DFT results

When the fluorine–titanium complex (F_{C}–Ti_{Si}) in 4H-CSi [P6_3mc, no. 186] (4H polytype, charge 0, spin 1/2, on the hexagonal site of Si and the quasi-cubic site of C, about Cs symmetry, nucleus: Si with 4 C at 1.86 to 1.91 Å, 3.09 Å from the atom with the most spin, mean of 2 alike) is calculated with HSE06 (remark: the isotropic part lacks core polarization), the isotropic part of the ²⁹Si hyperfine tensor is -7.64 MHz and the A_dip(²⁹Si) (A∥ = A_iso + 2A_dip) is 0.35 MHz.

When W on Si's site in diamond cubic Si [Fd-3m] (charge -1, spin 1/2, about D2d symmetry, nucleus: Si with 3 Si at 2.35 to 2.36 Å and 1 W at 2.41 Å, 2.41 Å from the atom with the most spin, mean of 4 alike) is calculated with HSE06 (remark: the isotropic part lacks core polarization), the isotropic part of the ²⁹Si hyperfine tensor is 40.4 MHz and the A_dip(²⁹Si) (A∥ = A_iso + 2A_dip) is 0.81 MHz.